First-principles data

1. tetragonal Zr2PdNi in P4/mmm: r2SCAN density of electronic states g(E) within roughly 0.2 eV on either side of the Fermi level 1.107 states/eV per atom, avg. Fermi velocity vF 3.693 10⁵ m/s
2. theta-CuGa2, +1.5% uniaxial strain along [110]: PBE density of electronic states g(E) within roughly 0.2 eV on either side of the Fermi level 0.275 states/eV per atom, avg. Fermi velocity vF 10.80 10⁵ m/s, E(ε) − E(0) 1.279 meV/atom, uniaxial tensile stress (negative in compression) 1.675 GPa
3. PtTe in R-3m, +3% uniaxial strain along [1-100], other dimensions held: PBE+D3(BJ) density of electronic states g(E) within roughly 0.2 eV on either side of the Fermi level 0.480 states/eV per atom, avg. Fermi velocity vF 7.967 10⁵ m/s, E(ε) − E(0) 8.795 meV/atom, uniaxial tensile stress (negative in compression) 4.149 GPa
4. tetragonal PbSnCdSe3 in I4mm: PBE density of electronic states g(E) within roughly 0.2 eV on either side of the Fermi level 0.064 states/eV per atom
5. PbGeS2Se2, sheet: PBEsol density of electronic states g(E) within roughly 0.2 eV on either side of the Fermi level 0.248 states/eV per atom
6. FeCo2 in P-6m2: PBEsol (remark: doubtful: the run may have ended in a false, metastable or unconverged electronic or spin state) density of electronic states g(E) within roughly 0.2 eV on either side of the Fermi level 1.509 states/eV per atom, electron spin polarization in an energy window around EF 15.09 %, highest spin magnetic moment among all atomic sites 1.645 μB
7. hexagonal Ta2CrN3 in P-62m, at 3 GPa: PBEsol density of electronic states g(E) within roughly 0.2 eV on either side of the Fermi level 0.311 states/eV per atom, electron spin polarization in an energy window around EF 60.83 %, highest spin magnetic moment among all atomic sites 1.601 μB
8. monoclinic AuAgSn3 in C2, +2.4% shear strain between [001] and [010]: PBE density of electronic states g(E) within roughly 0.2 eV on either side of the Fermi level 0.373 states/eV per atom
9. trigonal GaB3As2Sb2 in P3m1, +1.6% uniaxial strain along [0001]: PBE density of electronic states g(E) within roughly 0.2 eV on either side of the Fermi level 0.047 states/eV per atom
10. RhCo in R-3m, +3.6% biaxial strain in the (11-20) plane: PBE density of electronic states g(E) within roughly 0.2 eV on either side of the Fermi level 1.446 states/eV per atom, avg. Fermi velocity vF 3.386 10⁵ m/s, electron spin polarization in an energy window around EF -43.41 %, highest spin magnetic moment among all atomic sites 1.994 μB, E(ε) − E(0) 39.58 meV/atom, avg. in-plane stress (+ = tension) 13.10 GPa
11. Ge2S3Se in P3m1: PBE+D3(BJ) density of electronic states g(E) within roughly 0.2 eV on either side of the Fermi level 0.148 states/eV per atom
12. CoPdNiSi6 in Imm2, +0.8% uniaxial strain along [010]: SCAN density of electronic states g(E) within roughly 0.2 eV on either side of the Fermi level 0.146 states/eV per atom